Calculated properties

tetragonal Nb2Ir3Zn (space group P4/mmm) was studied in MACE-MPA-0 (machine-learned potential), where its G_Hill equals 86.60 GPa, its Young's modulus (Voigt–Reuss–Hill average) equals 230.9 GPa, its C11 equals 367.8 GPa, its C12 equals 138.1 GPa, its C13 equals 195.6 GPa and its C33 equals 285.7 GPa.